* Ni4Co (I4/m): PBEsol magnetic moment 0.8 Bohr magnetons per atom
* MnBi₂Te₄, two-dimensional crystal: vdW-DF-cx magnetic moment 0.7 Bohr magnetons per atom
* FePtPdNi (Pmmm): PBE magnetic moment 1.2 Bohr magnetons per atom
* trigonal IrNi₂Cu₃ (P3m1, trigonal): AM05 magnetic moment 0.2 Bohr magnetons per atom
* orthorhombic Fe₂Pt₄CuNi (Pmma, orthorhombic), (2,2) superlattice: PBEsol magnetic moment 1.1 Bohr magnetons per atom
* rhombohedral Fe₂Co₂PdPtNi₂ (R3m, rhombohedral), (2,2) superlattice: PBE magnetic moment 1.5 Bohr magnetons per atom
* monoclinic Fe₂Sb₂PS (Pm, monoclinic): PBEsol magnetic moment 0.2 Bohr magnetons per atom
* NbCr2RuN2 (P4mm): r2SCAN (remark: doubtful) magnetic moment 0.2 Bohr magnetons per atom